DFT results

Calculations on STe<sub>4</sub>Zn<sub>5</sub> [P3m1] with r2SCAN+rVV10 yield a net magnetic moment μ of 0.00 μB/atom.